Simulation summary

Mo Σ3(111) CSL boundary with O solute in interstitial void no. 3 (2-fold simulation cell) / PET-MAD (a learned potential) / segregation energy per defect: -1.74 eV / excess volume: 0.405 Å
Σ5(310) copper grain boundary with co-segregated interstitial sulfur (site 1) and interstitial oxygen (site 3) / PET-MAD (a learned potential, grain ang: 18, relaxed ang: 12) / segregation energy per defect: -1.10 eV / boundary energy: -0.804 J/m² / excess volume: 1.37 Å
Σ17(410) boundary in copper missing both its loosely packed atom and its tightly packed atom / PET-MAD (a learned potential, grain ang: 12.5, relaxed ang: 9) / segregation energy per defect: -0.735 eV / excess volume: 0.455 Å
Ru (10-14) grain boundary with Cl at interstitial site 2 / PET-MAD (a learned potential) / segregation energy per defect: -2.02 eV / boundary energy: 0.38 J/m² / excess volume: 0.611 Å